Computed values

DFT-HSE06 predicts that a neutral Ti antisite on the Hf site in ordered Hf0.5Ti0.5Zn (P4/mmm, No. 123) (32 atoms/cell) has a calculated gap between the highest occupied and lowest unoccupied levels of 0.000 eV. MVS gives Re substituting for Si (site 6 of 8) in 24R-SiC (R3m) (12.5% Re) a calculated gap between the highest occupied and lowest unoccupied levels of 0.000 eV. TM predicts that I substituting for Te in WMoSe3Te (P-3m1) (1 in 8) has a calculated gap between the highest occupied and lowest unoccupied levels of 0.000 eV. DFT-r2SCAN predicts that a N-on-As substitution (next to 4 In) in As2Ga2In3Sb3 (C2, No. 5) (site fraction 1/6) has a calculated gap between the highest occupied and lowest unoccupied levels of 0.000 eV. RS-DDH predicts that a Cl-on-O substitution in F3K3O3W (R3, No. 146) (site fraction 1/9) has a calculated gap between the highest occupied and lowest unoccupied levels of 4.989 eV and a M_tot per cell of 1 μ_B. DFT (LDA) gives Zn substituting for Al (site 1 of 2) in In3AlAs4 (Pm) (1 in 4) a calculated gap between the highest occupied and lowest unoccupied levels of 0.000 eV. r2SCAN0 predicts that an In-on-Ge substitution in Ge4N8SiSn (I-4, No. 82) (site fraction 1/8) has a calculated gap between the highest occupied and lowest unoccupied levels of 2.616 eV, a M_tot per cell of 1 μ_B and a maximum atom-resolved spin moment of 0.652 μ_B. DFT-HSE06 predicts that Pb substituting for Ga (site 4 of 4) in Ga6AsSb5 (R3) (1 in 12) has a calculated gap between the highest occupied and lowest unoccupied levels of 0.000 eV. DFT-HSE06 gives a Cd-on-Ag substitution in AgBr2I (C2/m, No. 12) (site fraction 1/8) a calculated gap between the highest occupied and lowest unoccupied levels of 0.000 eV. DFT (LDA) predicts that a Pd-on-Sn substitution in cassiterite (tin(IV) oxide) (25% Pd doping) has a calculated gap between the highest occupied and lowest unoccupied levels of 0.025 eV. DFT-HSE06 predicts that a Ge-on-Si substitution in PdSiTi (Pnma, No. 62) (site fraction 1/8) has a calculated gap between the highest occupied and lowest unoccupied levels of 0.000 eV. vdW-DF3-opt2 gives Tl substituting for Hg in Cu2HgSiSe4 (Pmn21) (1 in 4) a calculated gap between the highest occupied and lowest unoccupied levels of 0.000 eV. DFT-HSE06 gives an Ir-on-Ag substitution in chalcopyrite silver indium disulfide (I-42d, No. 122) (site fraction 1/8) a calculated gap between the highest occupied and lowest unoccupied levels of 0.000 eV. SCAN gives an In-on-Si substitution (site 6 of 6) in P2PdSi3 (P1, No. 1) (site fraction 1/18) a calculated gap between the highest occupied and lowest unoccupied levels of 0.000 eV. HSE06+D3(BJ) predicts that a Bi-on-Te substitution in Pt3S4Te2 (C2/m, No. 12) (site fraction 1/6) has a calculated gap between the highest occupied and lowest unoccupied levels of 0.000 eV. DFT-PBEsol predicts that a neutral interstitial H atom in HgMnO3 (R-3, No. 148) (30 atoms/cell) has a calculated gap between the highest occupied and lowest unoccupied levels of 0.000 eV. DFT-PBEsol gives an As-on-Te substitution (site 1 of 3) in AlCuHg2Te4 (Pmn21, No. 31) (12.5% As doping) a calculated gap between the highest occupied and lowest unoccupied levels of 0.000 eV. WC predicts that a Cl-on-C substitution in Al2CTa3 (P4132, No. 213) (site fraction 1/4) has a calculated gap between the highest occupied and lowest unoccupied levels of 0.000 eV. rev-vdW-DF2 predicts that Pt2S5Se3Sn2 (P3m1, No. 156) has a calculated gap between the highest occupied and lowest unoccupied levels of 0.030 eV. DFT-HSE06 gives a neutral interstitial H atom in AuCoO2 (P63/mmc, No. 194) (32 atoms/cell) a calculated gap between the highest occupied and lowest unoccupied levels of 0.000 eV. DFT-r2SCAN predicts that Zn substituting for Cu in BaCuN (P42/mmc) (1 in 8) has a calculated gap between the highest occupied and lowest unoccupied levels of 0.000 eV. DFT-r2SCAN predicts that a neutral Bi vacancy (site 1 of 2) in LiRuBi2O6 (R3) (30-atom cell) (remark: not the ground state) has a calculated gap between the highest occupied and lowest unoccupied levels of 0.000 eV. DFT-HSE06 predicts that a neutral vacancy on the S sublattice in shandite Ni3Pb2S2 (28 atoms/cell) has a calculated gap between the highest occupied and lowest unoccupied levels of 0.000 eV. DFT-HSE06 gives a Sb-on-Sn substitution in ordered Sn0.25Ge0.75Te (R3m, No. 160) (site fraction 1/4) a calculated gap between the highest occupied and lowest unoccupied levels of 0.000 eV.